Computed values

At the r2SCAN+rVV10 level, C<sub>6</sub>H<sub>14</sub>Bi<sub>2</sub>I<sub>8</sub>N<sub>2</sub>O<sub>4</sub>S<sub>2</sub> (P2<sub>1</sub>) shows a calculated least direct gap of 2.73 eV and a calculated band gap with spin-orbit coupling of 1.74 eV.
At the HSE06 level, C15H6BrNO3 (P-1) shows a calculated least direct gap of 2.68 eV and a calculated band gap with spin-orbit coupling of 2.23 eV.
According to r2SCAN+rVV10, Rb3Nb6SBr17 (C2/c) has a calculated least direct gap of 0.56 eV.
At the HSE06 level, LiNbI6 (C2/m) shows a calculated least direct gap of 1.07 eV, a calculated band gap with spin-orbit coupling of 0.69 eV and a calculated least direct gap with spin-orbit coupling of 0.76 eV.
At the HSE06 level, Na<sub>4</sub>Li<sub>5</sub>(BO<sub>3</sub>)<sub>3</sub> (C2/c) shows a calculated least direct gap of 5.82 eV and a calculated band gap with spin-orbit coupling of 5.80 eV.
According to HSE06, La2OCl3 (C2/m) has a calculated least direct gap of 1.79 eV and a calculated band gap with spin-orbit coupling of 1.77 eV.
According to HSE06, Nb<sub>2</sub>Ni<sub>3</sub>S<sub>8</sub> (Pbam) has a calculated least direct gap of 1.05 eV and a calculated band gap with spin-orbit coupling of 0.83 eV.
At the HSE06 level, C16H10Br2O3 (P-1) shows a calculated least direct gap of 3.42 eV and a calculated band gap with spin-orbit coupling of 3.40 eV.
According to r2SCAN+rVV10, KNaHfBr<sub>6</sub> (P-31c) has a calculated least direct gap of 3.87 eV and a calculated band gap with spin-orbit coupling of 3.70 eV.
According to HSE06, C<sub>13</sub>H<sub>14</sub>BrNO (P-1) has a calculated least direct gap of 3.56 eV and a calculated band gap with spin-orbit coupling of 3.55 eV.
At the r2SCAN+rVV10 level, C<sub>18</sub>H<sub>14</sub>FNO<sub>4</sub> (P2<sub>1</sub>) shows a calculated least direct gap of 3.10 eV.
According to HSE06, TlScCl4 (P2/c) has a calculated least direct gap of 4.54 eV, a calculated band gap with spin-orbit coupling of 4.33 eV and a calculated least direct gap with spin-orbit coupling of 4.42 eV.
According to HSE06, Ba<sub>3</sub>Ce<sub>2</sub>PuO<sub>9</sub> (P-3m1) has a calculated least direct gap of 3.04 eV.
At the HSE06 level, RbCoNpN<sub>3</sub> (P-1) shows a calculated least direct gap of 1.04 eV.
At the HSE06 level, C<sub>22</sub>H<sub>12</sub>N<sub>2</sub> (P2<sub>1</sub>/c) shows a calculated least direct gap of 2.65 eV and a calculated band gap with spin-orbit coupling of 2.37 eV.
At the r2SCAN+U level, orthopyroxene MgMnSi<sub>2</sub>O<sub>6</sub> shows a calculated least direct gap of 3.85 eV.
According to HSE06, ordered MnI<sub>0.5</sub>Br<sub>1.5</sub> (P-3m1) has a calculated least direct gap of 3.61 eV and a calculated band gap with spin-orbit coupling of 3.41 eV.
According to HSE06, BaNb<sub>8</sub>O<sub>14</sub> (Pbam) has a calculated least direct gap of 0.86 eV and a calculated band gap with spin-orbit coupling of 0.86 eV.
According to HSE06, C<sub>10</sub>H<sub>10</sub>O<sub>4</sub>S<sub>2</sub> (P-1) has a calculated least direct gap of 4.00 eV and a calculated band gap with spin-orbit coupling of 3.83 eV.
According to HSE06, La<sub>3</sub>Gd<sub>5</sub>O<sub>12</sub> (I2<sub>1</sub>2<sub>1</sub>2<sub>1</sub>) has a calculated least direct gap of 5.22 eV.
According to HSE06, NaPuO<sub>3</sub> (Pnma) has a calculated least direct gap of 1.94 eV.
At the HSE06 level, SrHfS<sub>3</sub> (Pmc2<sub>1</sub>) shows a calculated least direct gap of 1.72 eV, a calculated band gap with spin-orbit coupling of 1.59 eV and a calculated least direct gap with spin-orbit coupling of 1.59 eV.
According to HSE06, HoI<sub>2</sub>Br (C2/m) (remark: 4f levels left out) has a calculated least direct gap of 3.76 eV, a calculated band gap with spin-orbit coupling of 3.56 eV and a calculated least direct gap with spin-orbit coupling of 3.62 eV.
According to HSE06, KYP<sub>2</sub>Se<sub>6</sub> (P2<sub>1</sub>2<sub>1</sub>2<sub>1</sub>) has a calculated least direct gap of 2.85 eV and a calculated band gap with spin-orbit coupling of 2.77 eV.
At the HSE06 level, Ag2PdO2 (Immm) shows a calculated least direct gap of 2.24 eV and a calculated band gap with spin-orbit coupling of 1.11 eV.
According to r2SCAN+rVV10, PtCs$_{2}$Cl$_{4}$F$_{2}$ (I4/mmm) has a calculated least direct gap of 2.07 eV and a calculated band gap with spin-orbit coupling of 1.95 eV.
According to HSE06, TlSrPO4 (P21/m) has a calculated least direct gap of 5.50 eV, a calculated band gap with spin-orbit coupling of 5.27 eV and a calculated least direct gap with spin-orbit coupling of 5.28 eV.
According to HSE06, gamma-(NH<sub>4</sub>)<sub>2</sub>SiF<sub>6</sub> has a calculated least direct gap of 9.42 eV and a calculated band gap with spin-orbit coupling of 9.41 eV.
At the HSE06 level, SrGeSe<sub>2</sub> (Pmn2<sub>1</sub>) shows a calculated least direct gap of 1.62 eV and a calculated band gap with spin-orbit coupling of 1.54 eV.
According to HSE06, K<sub>2</sub>ZnHfO<sub>4</sub> (I-4) has a calculated least direct gap of 5.14 eV, a calculated band gap with spin-orbit coupling of 4.64 eV and a calculated least direct gap with spin-orbit coupling of 5.13 eV.
At the r2SCAN+U+rVV10 level, Ti2I3Cl (Pmn21) shows a calculated least direct gap of 2.14 eV and a calculated band gap with spin-orbit coupling of 2.03 eV.
At the HSE06 level, TcI<sub>2</sub>F<sub>2</sub> (Immm) shows a calculated least direct gap of 1.70 eV.